Simulation summary

| crystal | method | closest C(ads)–Ti(surf) contact [Å] | C–H bond length in the adsorbate [Å] | d(C–C) in the adsorbate [Å] |
|---|---|---|---|---|
| CHCCH adsorbed on N/Ti-terminated TiN(100) | rev-vdW-DF2 | 2.14 | 1.09 | 1.31 |